Computed values

| crystal | symmetry | system | functional | E(ε) − E(0) [meV per atom] | uniaxial stress σ (positive in tension) [GPa] |
|---|---|---|---|---|---|
| orthorhombic CsPbBr3 | - | +0.8% uniaxial strain parallel to [001] | r²SCAN | 0.138 | 0.142 |
| GaAl3AsSb3 | P3m1 | +2.4% uniaxial strain along [0001], other dimensions held | PET-OMAD-S (machine-learned potential) | 5.480 | 2.597 |